Computed values

1. α-quartz SiO2(0001) with 9.7 F per nm², etch step (*O)2SiF2 + ClF3(g) → (*O)SiF3 + *OClF2 (ClF3 breaking the Si-O back bond), 1.44 nm² supercell: rev-vdW-DF2//r2SCAN+rVV10 (remark: r2SCAN+rVV10 missed its lab check on barriers; a lower path may exist; other bonds change too) reverse reaction barrier 0.58 eV
2. bare Si(001)-(2×1) surface with rebonded SB steps, reaction Si2H6(g) → Si2H5* + H* (dissociative adsorption) at two neighbouring rebonded atoms at a step's foot (bare Si and bare Si), 4.73 nm² supercell: rev-vdW-DF2//r2SCAN+rVV10 (remark: r2SCAN+rVV10 missed its lab check on barriers; a structure isn't fully relaxed; its electronic state is in doubt; the steps were kept buckled, though a level form with spins is lower in some methods) Ea,rev 1.81 eV